{"compound": "Ba2ZrPbO6", "space_group": "P4/mmm", "system": "+1% biaxial strain in the (110) plane", "method": "HSE06@PBE", "calculated smallest direct gap [eV]": 2.972}
{"compound": "hexagonal MoSiC2", "space_group": "P6_3mc", "method": "r2SCAN", "density of states within about 0.2 eV of the Fermi level [states/eV per atom]": 0.319}
{"compound": "orthorhombic YAgSTe", "space_group": "Pmm2", "system": "-1% biaxial strain in the (001) plane", "method": "r2SCAN", "lattice constant a [Å]": 4.381, "lattice constant b [Å]": 5.105, "lattice constant c [Å]": 4.586, "density [g/cm³]": 5.771, "mean distance to the nearest neighbour [Å]": 2.663, "shortest distance from Ag to its first shell of neighbours [Å]": 2.583}
{"compound": "TiNbGe4", "space_group": "F222", "method": "PBE", "volume [Å³ per atom]": 16.5}
{"compound": "orthorhombic CdGeAs2", "space_group": "Aem2", "method": "SevenNet-l3i5 (machine-learned potential)", "shear modulus (Hill average) [GPa]": 15.66, "Young's modulus (Hill average) [GPa]": 42.40, "highest zone-centre vibration of the computed cell [cm⁻¹]": 244.9, "energy relative to the I-42d order [meV/atom]": 23.67, "observed": "CdGeAs2 (I-42d): shear modulus 28 GPa, Young's modulus 76.2 GPa"}
{"compound": "monoclinic HfZr2Ti3N6", "space_group": "C2/m", "system": "-1% biaxial strain in the (001) plane", "method": "r2SCAN", "lattice constant a [Å]": 9.796, "lattice constant b [Å]": 4.387, "lattice constant c [Å]": 6.292, "density [g/cm³]": 7.611, "mean distance to the nearest neighbour [Å]": 2.186, "shortest distance from N to its first shell of neighbours [Å]": 2.170}
{"compound": "orthorhombic FeCoPt", "space_group": "Imm2", "method": "SevenNet-l3i5 (machine-learned potential)", "remark": "doubtful: it relaxed to a cell whose proportions differ from the given one's by over 8%", "volume [Å³ per atom]": 12.8}
{"compound": "Ge2N2Te", "system": "two-dimensional structure", "method": "PBEsol", "calculated band gap [eV]": 0.00}